LDA run on polar orthorhombic (Pca21) Hf0.5Zr0.5O2 with Sr on 6.25% of the cation sites and Ta on 12.5% of the cation sites, zero pressure, one Hf13Zr13Ta4Sr2O64 SQS (remark: not checked against measurements) finished: bulk modulus K (VRH) = 222 GPa, Hill-averaged shear modulus = 101 GPa
HSE06 run on polar orthorhombic (Pca21) ZrO2 with Si on 3.12% of the cation sites and Ce on 3.12% of the cation sites, zero pressure, one Zr30SiCeO64 SQS (remark: not checked against measurements; uncertain, as one strain is very soft) finished: bulk modulus K (VRH) = 188 GPa, Hill-averaged shear modulus = 92 GPa